Compound  Symmetry  Theory  Calculated bandgap [eV]
Rb4SnSiSe6  P1  hybrid DFT (HSE06)  2.79